Computed values

| Compound | Symmetry | Functional | Result |
|---|---|---|---|
| TaAl3 | P4/mmm | OFR2 | density of states within about 0.2 eV of the Fermi energy 0.392 states/eV per atom; mean carrier speed at the Fermi energy 6.186 10⁵ m/s |
| ordered Cs0.75K0.25I | Cmmm | LDA | atomic volume 47.3 Å³/atom |
| monoclinic SiAs | C2/m | rVV10 | atomic volume 23.3 Å³/atom |
| NaLaTi2O6 | C2/m | PBEsol | atomic volume 15.8 Å³/atom |
| ordered Mg0.5Hg0.5S0.75Se0.25 | R3m | MACE-MPA-0 (machine-learned potential) | min. optical phonon freq. at Γ (imag. as negative) 19.48 1/cm |
| ReFe4 | I4/mmm | r²SCAN | enthalpy of formation 0.02 eV per atom |
| TaNb5C6 | P-6 | PBEsol | density of states within about 0.4 eV of the Fermi energy 0.557 states/eV per atom; isotropic shear modulus μ (Hill approximation) 87.31 GPa; VRH Young's modulus 235.8 GPa; maximum zone-centre vibrational frequency of the computational cell 783.7 1/cm; isotropic Poisson ratio (VRH) 0.350; longitudinal sound velocity v_l (polycrystalline) 6.746 km s⁻¹ |
| TaNiCu2 | P4/mmm | r²SCAN | (ρλ)_ab 7.792 10⁻¹⁶ Ω m²; ρλ figure of merit for c-axis transport 16.10 10⁻¹⁶ Ω m² |